Calculated properties

We ran r2SCAN meta-GGA on Zn at the Σ11 (113)[1-10] symmetric tilt grain boundary in bcc Mo (substituting for Mo 1.1 Å from the boundary plane, one solute atom per 0.99 nm²) (remark: this method missed its lab check) and found that its segregation energy from a substitutional site in bulk Mo (negative if bound) is -0.42 eV.